Simulation summary

Task: estimate the MACE-MPA-0 (machine-learned potential) result for orthorhombic TiTaSe4 (Cmmm).
Answer: energy of formation -0.8 eV per atom

Q: What does HSE06@PBE give for orthorhombic ordered Zn0.5Hg0.5S0.75Se0.25 (Pmm2)?
A: The computed band gap is 1.2 eV.

Q: What does optB88-vdW give for monoclinic CoPd2Ni (Cm)?
A: The volume is 13 Å³ per atom.

Q: What does PBEsol give for cubic perovskite lead titanate (initialized in Pm-3m symmetry)?
A: The computed band gap is 1.6 eV.